First-principles data

Calculations on a (110)-oriented surface of TiNbGe4 (F222, #22) (4.3 Å thick layer) with r²SCAN (remark: doubtful: it includes the strain energy of another functional's geometry) yield an E_surf of 1.30 J/m2.
Calculations on HfZrSn2O8 (P-1, #2) with SevenNet-l3i5 (machine-learned potential) yield a polycrystalline shear modulus in the Voigt-Reuss-Hill approximation of 83.90 GPa, an E_Hill of 219.4 GPa, a highest Gamma-point phonon wavenumber of the calculated cell of 739.5 cm-1 and an enthalpy of mixing ΔH_mix from the C2/m end members HfZr3O8 and HfSn3O8 of 15.38 meV/atom.
Calculations on a (100)-oriented surface of TiPdSi2 (Pmn2_1, #31) (7.8 Å thick layer) with GGA-PBE yield a work function φ of 4.55 eV.
Calculations on a substitutional bismuth impurity at the sulfur site (BiS) (site 1 of 5) in Cd3Hg2S5 (R3m, #160) (5% Bi substitution) with GGA-PBEsol (remark: doubtful: the moment doesn't fit the electron count, so bands are partly filled on this k-mesh) yield a M_tot per cell of 0.630 Bohr magnetons and a highest spin magnetic moment among all atomic sites of 0.120 Bohr magnetons.